First-principles data

crystal; case; theory; remark; mean cation Bader charge q_Bader in cation plane 1 [e]; mean cation Bader charge q_Bader in cation plane 2 [e]; mean cation Bader charge q_Bader in cation plane 3 [e]; mean cation Bader charge q_Bader in cation plane 4 [e]; mean cation Bader charge q_Bader in cation plane 5 [e]; mean cation Bader charge q_Bader in cation plane 6 [e]
short-circuited Ru(0001)/Pca2_1-Hf₀.₅Zr₀.₅O₂(111)/Ru(0001) heterostructure; 8 cation planes thick, ordered alloy, hcp Ru strained to fit the film, abrupt single-domain model, polarization counted from cubic fluorite, planes counted from the interface that the polarization points away from; r²SCAN+rVV10; not checked against measurements; 2.57; 2.67; 2.67; 2.67; 2.67; 2.67